{"compound": "amorphous InGaZnO4 of low density (5.53 g/cm³)", "system": "O atom (bonded to 1 Ga and 2 Zn; to 1 Ga and 3 Zn without the defect; 3.40 Å from the defect) at interstitial H (charge +1; as a hydroxyl; nearest metals Zn at 2.4 Å, Zn at 2.4 Å, Zn at 2.4 Å, Ga at 2.4 Å and In at 2.7 Å)", "method": "HSE06 on r2SCAN geometries", "remark": "such values missed their lab check; a learned potential made the glass", "NQCC C_Q for ¹⁷O [MHz]": 3.97}
{"compound": "amorphous multicomponent oxide with In, Ga and Zn cations in a mole ratio of 2:1:1", "system": "O atom (bonded to 2 In, 1 Ga and 1 Zn; 2.79 Å from the defect) at an O vacancy holding one H (charge -1; as H on metal; the missing O was bonded to 1 In, 1 Ga and 1 Zn; nearest metals In at 2.2 Å, In at 2.6 Å, Ga at 3.3 Å, Zn at 3.6 Å and Ga at 3.8 Å)", "method": "LAK on r2SCAN geometries", "remark": "such values missed their lab check; a learned potential made the glass; it may ionize in a larger cell; metals trap two of the electrons, and in HSE06 such forms are almost never as stable as charge +1; includes a lasting rearrangement of the glass", "NQCC C_Q for ¹⁷O [MHz]": -0.98}
{"compound": "amorphous multicomponent oxide with In, Ga and Zn cations in a mole ratio of 4:1:1", "system": "O atom (bonded to 3 In and 1 Ga; 2.87 Å from the defect) at interstitial H (charge +1; as a hydroxyl; nearest metals Ga at 2.4 Å, In at 2.6 Å, In at 2.6 Å, In at 2.9 Å and Ga at 3.2 Å)", "method": "HSE06 on r2SCAN geometries", "remark": "such values missed their lab check; a learned potential made the glass", "NQCC C_Q for ¹⁷O [MHz]": -3.79}
{"compound": "In-Ga-O in the amorphous phase (In:Ga at. ratio 3:1)", "system": "O atom (bonded to 3 In and 1 Ga at 1.85 to 2.34 Å), pristine structure from quench run 3", "method": "HSE06 on r2SCAN geometries", "remark": "such values missed their lab check; a learned potential made the glass", "NQCC C_Q for ¹⁷O [MHz]": 2.83}
{"compound": "amorphous In-Ga-Zn oxide (In:Ga:Zn = 1:1:2)", "system": "O atom (bonded to 2 Ga and 2 Zn; 3.11 Å from the defect) at interstitial H (charge -1; as a hydroxyl; nearest metals Zn at 2.4 Å, Ga at 2.6 Å, Ga at 2.7 Å, Zn at 3.0 Å and Ga at 3.0 Å)", "method": "HSE06 on r2SCAN geometries", "remark": "such values missed their lab check; a learned potential made the glass; metals trap two of the electrons, and in HSE06 such forms are almost never as stable as charge +1", "NQCC C_Q for ¹⁷O [MHz]": 1.99}
{"compound": "In-Zn-O in the amorphous phase (In:Zn at. ratio 1:2)", "system": "O atom (bonded to 1 In and 3 Zn; 2.84 Å from the defect) at an O vacancy (charge 0; the missing O was bonded to 1 In and 3 Zn; nearest metals In at 1.9 Å, Zn at 2.0 Å, Zn at 2.5 Å, Zn at 2.6 Å and Zn at 3.3 Å)", "method": "LAK on r2SCAN geometries", "remark": "such values missed their lab check; a learned potential made the glass; the structure isn't a minimum in HSE06; includes a lasting rearrangement of the glass", "NQCC C_Q for ¹⁷O [MHz]": 1.19}
{"compound": "amorphous multicomponent oxide with In, Ga and Zn cations in a mole ratio of 4:2:3", "system": "O atom (bonded to 1 In and 2 Ga; 3.89 Å from the defect) at interstitial H (charge +1; as a hydroxyl; nearest metals Zn at 2.5 Å, Zn at 2.5 Å, In at 2.5 Å, Ga at 2.8 Å and Ga at 2.8 Å)", "method": "LAK on r2SCAN geometries", "remark": "such values missed their lab check; a learned potential made the glass", "NQCC C_Q for ¹⁷O [MHz]": 4.17}
{"compound": "In-Zn-O in the amorphous phase (In:Zn at. ratio 1:1)", "system": "O atom (bonded to 2 In and 2 Zn; 3.12 Å from the defect) at an O vacancy holding one H (charge +1; as H on metal; the missing O was bonded to 2 In and 1 Zn; nearest metals In at 2.0 Å, Zn at 2.1 Å, In at 2.2 Å, In at 3.1 Å and Zn at 3.7 Å)", "method": "LAK on r2SCAN geometries", "remark": "such values missed their lab check; a learned potential made the glass", "NQCC C_Q for ¹⁷O [MHz]": 1.15}
{"compound": "amorphous multicomponent oxide with In, Ga and Zn cations in a mole ratio of 10:1:1", "system": "O atom (bonded to 3 In and 1 Zn; 3.54 Å from the defect) at interstitial H (charge +1; as a hydroxyl; nearest metals In at 2.6 Å, In at 2.6 Å, Ga at 2.7 Å, In at 3.1 Å and Zn at 3.2 Å)", "method": "HSE06 on r2SCAN geometries", "remark": "such values missed their lab check; a learned potential made the glass", "NQCC C_Q for ¹⁷O [MHz]": -2.90}